Calculated properties

With r2SCAN with spin–orbit coupling + Boltzmann transport with a constant mean free path, we obtain for RbCu<sub>4</sub>Se<sub>3</sub> (rubidium copper selenide) (P4/mmm) (r²SCAN geometry) (remark: not checked against measurements) a relative resistivity change in a transverse magnetic field (orbital effect, averaged over three axes, B times mean free path of 100 T nm) of 0.74 %, a relative resistivity change in a transverse magnetic field (orbital effect, averaged over three axes, B times mean free path of 1000 T nm) of 34 %, a longitudinal orbital MR (three-axis average, field × mean free path = 100 T nm) of 0.20 % and a longitudinal orbital MR (three-axis average, field × mean free path = 1000 T nm) of 3.0 %. With LAK + Boltzmann transport with a constant mean free path, we obtain for Nb<sub>3</sub>B<sub>4</sub> (niobium boride) (Immm) (structure optimized with r2SCAN, axes chosen so that c > b > a) (remark: not checked against measurements) a relative resistivity change in a transverse magnetic field (orbital effect, averaged over three axes, B times mean free path of 100 T nm) of 1.8 %, a relative resistivity change in a transverse magnetic field (orbital effect, averaged over three axes, B times mean free path of 1000 T nm) of 39 %, a longitudinal orbital MR (three-axis average, field × mean free path = 100 T nm) of 0.99 % and a longitudinal orbital MR (three-axis average, field × mean free path = 1000 T nm) of 19 %. Calculations on Pd<sub>5</sub>TlAs (palladium thallium arsenide) (P4/mmm) (r²SCAN geometry) with PBEsol + Boltzmann transport with a constant mean free path (remark: not checked against measurements) yield a relative resistivity change in a transverse magnetic field (orbital effect, averaged over three axes, B times mean free path of 100 T nm) of 1.5 %, a relative resistivity change in a transverse magnetic field (orbital effect, averaged over three axes, B times mean free path of 1000 T nm) of 45 %, a longitudinal orbital MR (three-axis average, field × mean free path = 100 T nm) of 0.34 % and a longitudinal orbital MR (three-axis average, field × mean free path = 1000 T nm) of 10 %. With HSE06 + Boltzmann transport with a constant mean free path, we obtain for TiB (titanium monoboride) (Pnma) (r2SCAN-optimized geometry with lattice parameters b < c < a) (remark: not checked against measurements) a relative resistivity change in a transverse magnetic field (orbital effect, averaged over three axes, B times mean free path of 100 T nm) of 0.37 %, a relative resistivity change in a transverse magnetic field (orbital effect, averaged over three axes, B times mean free path of 1000 T nm) of 17 %, a longitudinal orbital MR (three-axis average, field × mean free path = 100 T nm) of 0.13 % and a longitudinal orbital MR (three-axis average, field × mean free path = 1000 T nm) of 5.9 %. With r2SCAN + Boltzmann transport with a constant mean free path, we obtain for LaMgSi<sub>2</sub> (lanthanum magnesium silicide) (I4<sub>1</sub>/amd) (r²SCAN geometry) (remark: not checked against measurements) a relative resistivity change in a transverse magnetic field (orbital effect, averaged over three axes, B times mean free path of 100 T nm) of 3.6 %, a relative resistivity change in a transverse magnetic field (orbital effect, averaged over three axes, B times mean free path of 1000 T nm) of 70 %, a longitudinal orbital MR (three-axis average, field × mean free path = 100 T nm) of 1.3 % and a longitudinal orbital MR (three-axis average, field × mean free path = 1000 T nm) of 16 %. Calculations on SrPtIn<sub>4</sub> intermetallic (Cmcm) (structure optimized with r2SCAN, axes chosen so that b > c > a) with LAK + Boltzmann transport with a constant mean free path (remark: not checked against measurements) yield a relative resistivity change in a transverse magnetic field (orbital effect, averaged over three axes, B times mean free path of 100 T nm) of 3.3 %, a relative resistivity change in a transverse magnetic field (orbital effect, averaged over three axes, B times mean free path of 1000 T nm) of 62 %, a longitudinal orbital MR (three-axis average, field × mean free path = 100 T nm) of 1.1 % and a longitudinal orbital MR (three-axis average, field × mean free path = 1000 T nm) of 18 %. With PBEsol + Boltzmann transport with a constant mean free path, we obtain for naldrettite (Pd<sub>2</sub>Sb) (structure optimized with r2SCAN, axes chosen so that b > c > a) (remark: not checked against measurements) a relative resistivity change in a transverse magnetic field (orbital effect, averaged over three axes, B times mean free path of 100 T nm) of 2.6 %, a relative resistivity change in a transverse magnetic field (orbital effect, averaged over three axes, B times mean free path of 1000 T nm) of 86 %, a longitudinal orbital MR (three-axis average, field × mean free path = 100 T nm) of 1.0 % and a longitudinal orbital MR (three-axis average, field × mean free path = 1000 T nm) of 20 %. With r2SCAN + Boltzmann transport with a constant mean free path, we obtain for SrAu<sub>3</sub>Al<sub>2</sub> intermetallic (Pnma) (r2SCAN-optimized geometry with lattice parameters b < c < a) (remark: not checked against measurements) a relative resistivity change in a transverse magnetic field (orbital effect, averaged over three axes, B times mean free path of 100 T nm) of 5.8 %, a relative resistivity change in a transverse magnetic field (orbital effect, averaged over three axes, B times mean free path of 1000 T nm) of 100 %, a longitudinal orbital MR (three-axis average, field × mean free path = 100 T nm) of 3.0 % and a longitudinal orbital MR (three-axis average, field × mean free path = 1000 T nm) of 45 %. Calculations on Pt5SiSb (P4/mmm) (r2SCAN structure) with PBEsol + Boltzmann transport with a constant mean free path (remark: not checked against measurements) yield a relative resistivity change in a transverse magnetic field (orbital effect, averaged over three axes, B times mean free path of 100 T nm) of 1.2 %, a relative resistivity change in a transverse magnetic field (orbital effect, averaged over three axes, B times mean free path of 1000 T nm) of 34 %, a longitudinal orbital MR (three-axis average, field × mean free path = 100 T nm) of 0.47 % and a longitudinal orbital MR (three-axis average, field × mean free path = 1000 T nm) of 13 %. With LAK + Boltzmann transport with a constant mean free path, we obtain for Ca<sub>3</sub>Tl<sub>5</sub> intermetallic (Cmcm) (r2SCAN-optimized geometry with lattice parameters b < a < c) (remark: not checked against measurements) a relative resistivity change in a transverse magnetic field (orbital effect, averaged over three axes, B times mean free path of 100 T nm) of 4.1 %, a relative resistivity change in a transverse magnetic field (orbital effect, averaged over three axes, B times mean free path of 1000 T nm) of 74 %, a longitudinal orbital MR (three-axis average, field × mean free path = 100 T nm) of 1.9 % and a longitudinal orbital MR (three-axis average, field × mean free path = 1000 T nm) of 25 %. Calculations on Ba<sub>3</sub>Pt<sub>4</sub>Al<sub>4</sub> intermetallic (Cmcm) (r2SCAN-optimized geometry with lattice parameters b < a < c) with LAK + Boltzmann transport with a constant mean free path (remark: not checked against measurements) yield a relative resistivity change in a transverse magnetic field (orbital effect, averaged over three axes, B times mean free path of 100 T nm) of 4.5 %, a relative resistivity change in a transverse magnetic field (orbital effect, averaged over three axes, B times mean free path of 1000 T nm) of 78 %, a longitudinal orbital MR (three-axis average, field × mean free path = 100 T nm) of 2.1 % and a longitudinal orbital MR (three-axis average, field × mean free path = 1000 T nm) of 28 %. Calculations on C14 MoBe<sub>2</sub> (r²SCAN geometry) with LAK + Boltzmann transport with a constant mean free path (remark: not checked against measurements) yield a relative resistivity change in a transverse magnetic field (orbital effect, averaged over three axes, B times mean free path of 100 T nm) of 3.1 %, a relative resistivity change in a transverse magnetic field (orbital effect, averaged over three axes, B times mean free path of 1000 T nm) of 72 %, a longitudinal orbital MR (three-axis average, field × mean free path = 100 T nm) of 1.5 % and a longitudinal orbital MR (three-axis average, field × mean free path = 1000 T nm) of 23 %. Calculations on MgPd<sub>2</sub> intermetallic (Pnma) (r2SCAN-optimized geometry with lattice parameters b < a < c) with PBEsol + Boltzmann transport with a constant mean free path (remark: not checked against measurements) yield a relative resistivity change in a transverse magnetic field (orbital effect, averaged over three axes, B times mean free path of 100 T nm) of 2.4 %, a relative resistivity change in a transverse magnetic field (orbital effect, averaged over three axes, B times mean free path of 1000 T nm) of 51 %, a longitudinal orbital MR (three-axis average, field × mean free path = 100 T nm) of 0.99 % and a longitudinal orbital MR (three-axis average, field × mean free path = 1000 T nm) of 14 %. With PBEsol + Boltzmann transport with a constant mean free path, we obtain for skutterudite SrRu<sub>4</sub>Sb<sub>12</sub> (r²SCAN geometry) (remark: not checked against measurements) a relative resistivity change in a transverse magnetic field (orbital effect, averaged over three axes, B times mean free path of 100 T nm) of 4.3 %, a relative resistivity change in a transverse magnetic field (orbital effect, averaged over three axes, B times mean free path of 1000 T nm) of 91 %, a longitudinal orbital MR (three-axis average, field × mean free path = 100 T nm) of 1.7 % and a longitudinal orbital MR (three-axis average, field × mean free path = 1000 T nm) of 21 %. Calculations on Cu<sub>2</sub>SnTe<sub>3</sub> (copper tin telluride) (Imm2) (structure optimized with r2SCAN, axes chosen so that b > c > a) with PBEsol + Boltzmann transport with a constant mean free path (remark: not checked against measurements; without dispersion, so weakly bound layers or chains may lie too far apart; it has a gap, or nearly one, in some functional, so may be no metal) yield a relative resistivity change in a transverse magnetic field (orbital effect, averaged over three axes, B times mean free path of 100 T nm) of 3.2 %, a relative resistivity change in a transverse magnetic field (orbital effect, averaged over three axes, B times mean free path of 1000 T nm) of 120 %, a longitudinal orbital MR (three-axis average, field × mean free path = 100 T nm) of 0.97 % and a longitudinal orbital MR (three-axis average, field × mean free path = 1000 T nm) of 13 %. With LAK + Boltzmann transport with a constant mean free path, we obtain for Ba<sub>5</sub>Ga<sub>5</sub>Sn intermetallic (P-6m2) (r²SCAN geometry) (remark: not checked against measurements) a relative resistivity change in a transverse magnetic field (orbital effect, averaged over three axes, B times mean free path of 100 T nm) of 1.5 %, a relative resistivity change in a transverse magnetic field (orbital effect, averaged over three axes, B times mean free path of 1000 T nm) of 41 %, a longitudinal orbital MR (three-axis average, field × mean free path = 100 T nm) of 0.57 % and a longitudinal orbital MR (three-axis average, field × mean free path = 1000 T nm) of 9.3 %.